Calculated properties

compound & space group & system & method & remark & result \\
\hline
amorphous HfO$_2$ with 6.7 OH/nm² & - & butanoic acid adsorbed, lateral cell area 1.19 nm², under 10 Pa of gas & transition-state theory on HSE06-D3(BJ)//r2SCAN+rVV10 & not checked against measurements; one patch of a glass that a learned potential made & log10 of the equilibrium fractional coverage by the intact molecule at 250 °C, ignoring reactions -0.1 \\
gas-phase abstraction Ti(N(CH3)2)4 + H → Ti(CH3NCH2)(N(CH3)2)3 + H2 & - & - & transition-state theory with Eckart tunneling on ωB97M-V//ωB97X-D3(BJ) & not checked against measurements & log10 of the high-pressure-limit rate constant (cm³ molecule⁻¹ s⁻¹) at 100 °C -12.0; log10 of the high-pressure-limit rate constant (cm³ molecule⁻¹ s⁻¹) at 200 °C -11.7; log10 of the high-pressure-limit rate constant (cm³ molecule⁻¹ s⁻¹) at 300 °C -11.4; log10 of the high-pressure-limit rate constant (cm³ molecule⁻¹ s⁻¹) at 400 °C -11.2 \\
free-standing monolayer phosphorene with an In adatom & - & - & HSE06 & - & lowest-energy charge state for a mid-gap Fermi level 1 e; largest stable q (signed) 1 e; lower end of the range of stable charges 0.00 e \\
alpha-Al2O3 & R-3c & Ge on Al's site, charge 0, spin 1/2, about C3 symmetry, nucleus: Al with 6 O at 1.84 to 1.98 Å, 2.85 Å from the atom with the most spin, mean of 3 alike & HSE06 & this charge is never the stable one; the isotropic part lacks core polarization & a$_{iso}$(²⁷Al) -4.32 MHz; ²⁷Al anisotropic hyperfine constant b (A∥ = a + 2b) 0.46 MHz \\